DFT results

Within DFT-r2SCAN, fluorite AuAl2(110) under a thin melt-quenched TiN layer (layer of 44 atoms per nm², mean of 2 samples, 153 Å² surface cell) (remark: not checked against measurements; a learned potential made the layer; the bare face reconstructs in this cell; so thin a layer can crystallize, which makes the result depend on the cell) is found to have a k∥-conserving fraction of electron reflection of 0.28 and an interband reflection probability of electrons of 0.51.